First-principles data

compound; case; theory; remark; result
OH-terminated amorphous SiO₂ (4.1 OH nm⁻²); "band of the Hf-N stretch of N bonded to two C and Hf (mixed with the skeletal bend at N bonded to two C and Hf; one mode per cell) at the reacting site after the step O-H* + O-Hf(C5H5)(NMe2)2* → (O)2Hf(C5H5)(NMe2)* + HNMe2 (earlier: HfCp(NMe2)3 binds at O-H and loses NMe2 as HNMe2), cell area 1.5 nm²"; r²SCAN+rVV10; "one small patch, and a learned potential made the glass; the product may have lower forms"; "mean length of the stretching bonds 2.073 Å; Cartesian force constant between the bond's two atoms (along the bond) 13.5 eV/Å²"
β-Si₃N₄(0001) with NH₂ and NH coverages of 6.0 and 6.0 nm⁻²; "band of the C-H stretch of CH3 bonded to N (the highest in wavenumber of 3 such; one mode per cell) at the reacting site after the step N-H* + SiMe2(NMe2)2 → N-SiMe(NMe2)2* + CH4, cell area 1.5 nm²"; r²SCAN+rVV10; the product may have lower forms; "mean length of the stretching bonds 1.089 Å; Cartesian force constant between the bond's two atoms (along the bond) 30.7 eV/Å²"
hydroxylated α-Al2O3(0001), with 15.3 bridging OH per nm²; "band of the O-H stretch of hydrogen-bonded OH bonded to two Al and Mo (the lower in wavenumber of 2 such; one mode per cell) at the reacting site after the step O-H* + MoOCl4 → O-MoOCl3* + HCl, 1.4 nm² cell"; r²SCAN+rVV10; the product may have lower forms; "mean length of the stretching bonds 0.983 Å; Cartesian force constant between the bond's two atoms (along the bond) 40.2 eV/Å²; hydrogen-bond length from H to O 2.05 Å"
Si(100)-(2×1), with one H on each dimer atom; "band of the antisymmetric N-C stretch of CH3 bonded to N (mixed with the rock of CH3 bonded to N; 2 modes per cell) at the reacting site after the step Si-H* + HfCp(NMe2)3 → Si-Hf(C5H5)(NMe2)2* + HNMe2, 1.2 nm² cell"; PBEsol; the product may have lower forms; mean length of the stretching bonds 1.443 Å
dimerized 2×1 (100) surface of Si₀.₅Ge₀.₅ with one hydrogen atom chemisorbed on each dimer atom; band of the symmetric Mo-O stretch of O bonded to Mo (one mode per cell) at the reacting site after the step Si-H* + MoO2Cl2 → Si-MoO2Cl* + HCl, cell area 1.2 nm²; rev-vdW-DF2; "one random arrangement of the alloy; the product may have lower forms"; mean length of the stretching bonds 1.699 Å
OH-covered monoclinic HfO₂(1̄11) (2.3 terminal OH nm⁻², 2.3 bridging OH nm⁻²); "band of the Hf-O stretch of OH bonded to Hf (mixed with the motion of the slab's own bonds; one mode per cell) at the reacting site before the step O-H* + ZnEt2 → O-ZnEt* + C2H6, cell area 1.3 nm²"; PBEsol; -; mean length of the stretching bonds 2.049 Å
otherwise H-saturated Ge(110) surface; band of the Ge-H stretch of GeH bonded to three Ge (2 modes per cell) at the reacting site before the step GeH3* → GeH* + H2(g) (at two bonded surface atoms (Ge-GeH3 and Ge-H)), cell area 1.4 nm²; PBEsol; -; mean length of the stretching bonds 1.553 Å
hydroxylated bixbyite In2O3(111), with 3.4 bridging OH per nm²; band of the symmetric Si-C stretch of CH3 bonded to Si (one mode per cell) at the reacting site after the step O-H* + SiMe3(NMe2) → O-SiMe3* + HNMe2, 1.8 nm² cell; PBEsol; the product may have lower forms; mean length of the stretching bonds 1.878 Å
bare Ru(0001); band of the Al-Cl stretch of Cl bonded to Al (one mode per cell) at the reacting site after the step AlCl3 → AlCl2* + Cl*, 1.0 nm² cell; PBEsol; the product may have lower forms; mean length of the stretching bonds 2.104 Å